Formula; Symmetry; System; Method; Remark; Result
free-standing 2H-MoS2 monolayer with Co at the Mo site; -; -; rev-vdW-DF2; such values missed their lab check; "transition level above valence band (0/-1) 1.48 eV; transition level below conduction band (0/-1) 0.25 eV; transition level relative to the vacuum level (0/-1) -4.68 eV; transition level above valence band (-1/-2) 2.18 eV; transition level below conduction band (-1/-2) -0.45 eV; transition level relative to the vacuum level (-1/-2) -3.98 eV"
ZrO2; Pca21; gold replacing zirconium (Au_Zr); G₀W₀@r2SCAN + r2SCAN relaxation energies; "spin-orbit coupling matters here, and is left out; less sure for a partly filled d or f shell; a charge may not be stable; the host's gap may be too narrow; not converged with the cell's size; not checked against measurements"; "transition level above valence band (+1/0) 1.25 eV; transition level above valence band (0/-1) 1.31 eV"
interstitial Cu in amorphous GeSe; -; mean over cells' lowest sites; PBEsol on r2SCAN geometries; "not checked against measurements; a learned potential made the glass"; transition level above valence band (+1/-1) 0.42 eV
monoclinic HfO2; -; lithium interstitial defect (Li_i), net spin 0 μB at charge +1 and 1 μB at charge 0; HISS; "one charge is never the lowest (negative U); this method missed its lab check"; "transition level above valence band (+1/0) 6.20 eV; transition level below conduction band (+1/0) 0.37 eV"
c-BN; -; nitrogen self-interstitial (N_i), in its lowest form at each charge; DFT (r2SCAN); not checked against measurements; "transition level above valence band (0/-1) 2.81 eV; pressure coefficient of the transition level's height above the valence band (0/-1) 6 meV/GPa; pressure coefficient of the transition level's depth below the conduction band (0/-1) -3 meV/GPa"
zinc-blende CdS; F-43m; interstitial Si; hybrid DFT (HSE06); "a lower state may be missing; the guest may have taken a host atom's site; this method missed its lab check"; "transition level above valence band (+4/+2) 1.07 eV; transition level below conduction band (+4/+2) 1.04 eV; transition level above valence band (+2/0) 1.86 eV; transition level below conduction band (+2/0) 0.24 eV"
one Al interstitial in phosphorus-doped silica glass with one P per eight Si; -; mean over cells' lowest sites; HSE06 on r2SCAN geometries; "not checked against measurements; the glass is a bond-switching model; charge or spin leaves the guest in some cells"; transition level above valence band (+1/0) 4.14 eV
ZnSe; -; sodium interstitial defect (Na_i); HSE06 + a hydrogenic model with r2SCAN's band mass; "a lower state may be missing; the host's gap may be too narrow; this method missed its lab check"; "transition level above valence band (+1/0) 2.40 eV; transition level below conduction band (+1/0) 0.02 eV"